the reaction Ir(cod)Cp(g) + 69/4 O2(g) → Ir(s) + 13 CO2(g) + 17/2 H2O(g) (cod: 1,5-cyclooctadiene) was studied in CCSD(T) with measured sublimation enthalpies, where its ΔH_rxn(298 K) equals -76.01 eV.
Within r2SCAN, Br diffusing interstitially in CuAu-I ordered InGaAs2 [P-4m2] (an ordered alloy, path: the lowest for long-range travel within one plane, charge -1) (remark: not checked against measurements) is found to have an Em(ΔV/V0 = -1.5%, hydrostatic strain) of 1.050 eV, an Em(ΔV/V0 = +1.5%, hydrostatic strain) of 0.949 eV, a migration barrier Em (ε_biaxial = -2%, (001) plane) of 1.166 eV, a migration barrier Em (ε_biaxial = +2%, (001) plane) of 0.901 eV, a migration energy at -1% strain under uniaxial stress along [100] of the tetragonal cell, most favorable orientation of 1.065 eV and a migration energy at +1% strain under uniaxial stress along [100] of the tetragonal cell, most favorable orientation of 0.998 eV.
The reaction O-H* + InMe3 → O-InMe2* + CH4 (first ligand exchange) on AlN(10-10) with OH on every surface Al and H on every surface N, one per atom (A = 0.93 nm² per surface cell) was studied in r²SCAN+rVV10 (remark: not checked against measurements), where its adsorption energy before reaction (negative if bound) equals -1.00 eV, its reaction energy from separated reactants to separated products equals -1.86 eV, its reaction energy from separated reactants to adsorbed products, before desorption equals -2.02 eV and its product desorption energy equals 0.15 eV.
Within G0W0@ωB97X-D3(BJ)//ωB97X-D3(BJ), gaseous RuCp(allyl) (name: (allyl)(cyclopentadienyl)ruthenium) (remark: not checked against measurements) is found to have an IE of occupied level 13, numbered from the top with degenerate levels merged of 17.6 eV, an IE of occupied level 14, numbered from the top with degenerate levels merged of 18.1 eV, an IE of occupied level 15, numbered from the top with degenerate levels merged of 21.2 eV, an IE of occupied level 16, numbered from the top with degenerate levels merged of 22.6 eV, an IE of occupied level 17, numbered from the top with degenerate levels merged of 24.7 eV and an IE of occupied level 18, numbered from the top with degenerate levels merged of 26.9 eV.
Within HISS, the (As_{Si} + Te_{Si}) complex in silicon (Si) (spin-polarized, total moment 1 μB at charge state +2 and 0 μB at charge state +1) (remark: it has rearranged away from the named sites; the pair isn't bound at some charges; such values missed their lab check) is found to have a photon energy of vertical emission on electron capture at charge +2, if radiative of 0.84 eV and a vertical absorption energy for exciting a valence band electron to the defect at charge +2 of 0.58 eV.
The band of the Si-O stretch of OH bonded to Si (3 modes per cell) at the reacting site after the step O-HfCl3* + N2H4 → O-HfCl2(NHNH2)* + HCl (earlier: HfCl4 binds at O-H and loses Cl as HCl) on OH-terminated α-cristobalite SiO2(101) with 4.9 single Si-OH groups per nm² (in-plane cell area of 1.6 nm²) was studied in r²SCAN+rVV10 (remark: such values missed their lab check in r2SCAN+rVV10; the product may have lower forms), where its intensity-weighted average harmonic wavenumber equals 963 1/cm and its vibrational wavenumber in the harmonic approximation with hydrogen exchanged for deuterium equals 948 1/cm.
Within PBEsol on rescaled r²SCAN geometries, a self-supporting film (orientation (112), thickness 1.09 nm) of niobium phosphide (NbP) [I41md] (10-atomic-layer slab, asymmetric termination, ordered N adsorption on the Nb-terminated top side at a coverage of 3.4 × 10¹⁴ atoms/cm²) (remark: functionals differ widely on its moments) is found to have a largest local magnetic moment on any atom of 0.00 μ_B.
Ta (bcc) sigma-5 (310)[001] symmetric tilt boundary containing C (1 solute atom per 1.04 nm²) was studied in r2SCAN (remark: not checked against measurements; the host has moments that may be an artifact; the cut leaves faces that lie above the crystal's plain ones), where its solute energy at the most stable free-surface site on either side of the fracture, relative to interstitial solution in bulk Ta (negative = segregates) equals -0.65 eV.
the decomposition of HBr* to Br* and H* on the (110) surface of Al3Ta, Al-terminated and precovered with 7.2 Br per nm² (in-plane cell area 1.4 nm²) was studied in RPBE//rev-vdW-DF2 (remark: the layer has a lower arrangement that the search missed; the surface itself rearranges; may include a further rebuilding of the surface; any barrier to entering the layer is left out; the saddle is mainly another motion than the bond's breaking), where its transition-state level on the energy profile, with the gas-phase reactant as zero equals 0.95 eV.
the reaction Cu(P(CH3)3)(acac)* → Cu(acac)* + P(CH3)3* on Al-terminated θ-CuAl2(001) precovered with 15.9 Al per nm² (1.83 nm² cell, acac: acetylacetonate) was studied in harmonic transition-state theory on rev-vdW-DF2 (remark: this method missed its lab check on clean surfaces' barriers; may be too fast, as any rise to the separated fragments isn't counted), where its base-10 logarithm of the reactive sticking coefficient at 300 °C equals 0.0.
Within ωB97X-D3(BJ), the gas-phase protolysis Pt(CH3O)(CH3)(CO)2 + CH3OH → Pt(CH3O)2(CO)2 + CH4 is found to have a length of the newly formed Pt–O bond in the first product of 1.95 Å, a Pt–O Mayer bond order in the first product (new bond) of 0.74, a Pt Hirshfeld charge (first product) of 0.41 e, a H-C distance (new bond, second product) of 1.10 Å and a MBO(H–C) for the new bond in the second product of 1.00.
Within r²SCAN+rVV10 on rescaled rev-vdW-DF2 geometries, a single Pd-for-Al substitution in the surface plane of RhAl(110) with mixed Al/Rh termination (remark: the same calculation in rev-vdW-DF2 missed its lab check on pure metals) is found to have a reaction energy ΔE for host + Pd(s) → Pd-substituted host + Al(s) of 2.10 eV and an E_segr from a like site at 4.3 Å depth to this site (negative if exothermic) of -0.68 eV.
Within LAK on r²SCAN geometries, an O atom (bonded to 4 In; 3.52 Å from the defect) at an O vacancy (charge 0; the missing O was bonded to 2 In and 1 Ga; nearest metals In at 1.6 Å, Ga at 1.7 Å, In at 2.6 Å, In at 3.3 Å and In at 3.6 Å) in a-In-Ga-O (cation ratio In:Ga = 2:1) (remark: such values missed their lab check; a learned potential made the glass) is found to have an electric quadrupole coupling constant C_Q of the O-17 nucleus of -2.56 MHz.
CoH(PF3)4* → CoH(PF3)3* + PF3* on Si-terminated CoSi2(111) with 16.1 preadsorbed Si atoms/nm² (in-plane cell area 1.49 nm²) was studied in harmonic transition-state theory on RPBE//rev-vdW-DF2 (remark: the barrier may be too high, as the path starts above the reactants' lowest state; the saddle is mainly another motion than the bond's breaking; may be too fast, as any rise to the separated fragments isn't counted), where its base-10 logarithm of the reactive sticking coefficient at 300 °C equals -22.7.
a 5-atom platinum cluster on the bare (110) surface of rutile TiO2 (most stable horizontal arrangement) was studied in r²SCAN+rVV10 (remark: depends on the slab's thickness), where its r_min(Pt-Pt) within the cluster equals 2.45 Å, its d_min(O_surf) equals 1.95 Å, its overall charge state of the cluster from Bader charge analysis equals 0.33 e, its Σm_Hirshfeld over the cluster atoms (spin only) equals 0.0 μ_B and its adhesion energy relative to the free cluster frozen in its supported geometry (positive = bound) equals 5.92 eV.
Within r2SCAN, the point defect Re_{i} in dimolybdenum carbide (Mo2C) [Pbcn] (remark: not checked against measurements; it pushes an atom of Mo off its site) is found to have a heat of solution of Re from bulk rhenium of 6.11 eV.
the aqueous species Y(C2H3O2)(OH)(H2O)5⁺ (dodecahedral, singlet, ligand bound by 2 carboxyl O; ligand, in any protonation state: acetate) was studied in B3LYP-D4/C-PCM with 12 explicit outer waters, where its dav(Y–O_carboxyl) equals 2.470 Å, its average Y–O(hydroxide) bond length equals 2.266 Å, its mean Y–O(H2O) bond length equals 2.416 Å, its number of H-bonds donated by the solute to the outer waters equals 9 and its H-bond count with outer waters (solute as acceptor) equals 5.
Ta diffusing interstitially in titanium carbide (TiC) [Fm-3m] was studied in r2SCAN (remark: not checked against measurements; a lower path may be missing), where its migration energy for three-dimensional diffusion equals 3.55 eV, its dissolution energy of Ta at the rate-limiting saddle point (reference: bulk tantalum) equals 11.00 eV and its activation energy for migration as a true interstitial, with no stop on a host atom's site equals 0.80 eV.
Within r2SCAN, an O atom (bonded to 3 Ga; 3.12 Å from the defect) at an O vacancy holding one H (charge +1; as H on metal; the missing O was bonded to 3 Ga; nearest metals Ga at 1.5 Å, Ga at 1.9 Å, Ga at 3.4 Å, Ga at 3.6 Å and Ga at 3.6 Å) in a-In-Ga-O (cation ratio In:Ga = 1:5) (remark: such values missed their lab check; a learned potential made the glass; includes a lasting rearrangement of the glass) is found to have an electric quadrupole coupling constant C_Q of the O-17 nucleus of 7.14 MHz and a quadrupolar asymmetry parameter ηQ of 0.29.
Within r²SCAN on r²SCAN+rVV10 geometries, a free-standing (001) film of 6 cation layers cut from polar orthorhombic (Pca21) ZrO2 (polar axis c, 1×2 cell, with 2 × (OH⁻ added on the positive face and H⁺ added on the negative face), doped with 1 Ta for Zr and 1 N for O per 53 Å² cell, dopants in the outermost cation layer at the polarization's negative face) (remark: the same calculation in r2SCAN+rVV10 missed its lab check) is found to have a ΔE_seg from the slab center, negative if favorable of -1.060 eV per Ta.
A C atom (in C3H9Si; bonded to 3 H and Si; C-Si 1.88 Å) of reacted SiHMe3 (split into C3H9Si (on Hf and O) and H (on Hf)) on bare m-HfO2(001) surface (surface coverage 0.95 nm⁻²) was studied in r²SCAN ΔSCF on r²SCAN+rVV10 geometries (remark: its lab check passed, but had no case like this; the surface is metastable, as it has a lower form; other products may be lower), where its BE(C 1s) relative to E_vac of the surface prior to adsorption (single-line experimental calibration) equals 289.94 eV.
The (F_{O} + Vac_{Y}) complex in C-type yttrium oxide (charge state -1, total spin 1/2, Y site with CN = 6 (avg. Y–O 2.28 Å), point group ≈ C1) was studied in DD-PBE0 on HSE06 geometries (remark: this charge is never the stable one), where its spin population summed over all F atoms equals 0.00 electrons, its spin population summed over all O atoms equals 1.02 electrons and its spin population summed over all Y atoms equals -0.02 electrons.
the aqueous oxidation of the Si-As bond of SiH2(OH)-AsH2 (a cluster model of arsenic-doped silicon) by peracetic acid with HF (3 further explicit waters, etchant at 1 mol/L, its parts already together, an alternative to the lowest path found, multistep oxidation) was studied in LC-ωPBE-D3(BJ)/SMD//B3LYP-D4 (remark: this method missed its lab check; rough, as a constrained structure stands in for a saddle), where its maximum Gibbs energy rise from the reactants or any minimum to a later transition state at 25 °C equals 103.6 kJ/mol.
The (F_{N} + In_{Ga}) complex in gallium nitride (GaN) (charge +1, spin 1/2, about Cs symmetry, nucleus: Ga with 3 N at 1.90 to 1.91 Å and 1 F at 2.10 Å, 3.33 Å from the atom with the most spin, mean of 2 alike) was studied in HSE06 (remark: this charge is never the stable one; the isotropic part lacks core polarization), where its principal value of A(⁶⁹Ga) closest to zero equals 31.9 MHz, its ⁶⁹Ga principal hyperfine coupling constant (second largest in magnitude) equals 32.6 MHz and its gallium-69 hyperfine parameter along the principal axis of strongest coupling equals 64.6 MHz.